At the HSE06+D3 level, a nanosheet of LuSbI6 [C2] (3-layer) shows an electron affinity χ of 3.37 eV.

At the rev-vdW-DF2 level, a substitutional boron impurity in simple hexagonal graphite (carbon) (substitution level 1/36) (remark: doubtful) shows a total spin moment ms of the cell of 0.104 Bohr magnetons and a maximum spin magnetic moment on a single atom of 0.006 Bohr magnetons.

At the optB88-vdW level, a (110)-oriented film of TaNiAl2 (ca. 8 Å thick, in the ordered crystal's own setting, outermost Al sites occupied by Ga) shows an average DOS within approximately ±0.2 eV of the Fermi level of 0.542 states/eV per atom.

According to vdW-DF2, Pd5Se4 [P21/c] (remark: doubtful: it includes the strain energy of another functional's geometry) has a formation energy per atom of -0.09 eV/atom.

At the HSE03 level, a neutral Si-on-Ta antisite in ZrTiTa2Si8 [Amm2] (36-atom cell) shows an average DOS within approximately ±0.4 eV of the Fermi level of 0.321 states/eV per atom.

At the HSE06 level, a neutral hydrogen-site vacancy in Fr2PdH6 [Fm-3m] (periodic cell with 36 atoms) (remark: doubtful: differences from other cells or methods may come from unequal k-meshes, smearings or other settings) shows a maximum spin magnetic moment on a single atom of 0.203 Bohr magnetons.

According to HISS, a nanosheet of W2SnS5Te [Cm] (2-layer) (remark: doubtful) has an electron affinity χ of 5.57 eV.

At the PET-OMAD-S (machine-learned potential) level, a (100) slab of La3Pd2Si2N3 [I4/mmm] (5.8 Å thick layer) shows a γ_surf of 1.17 J m-2.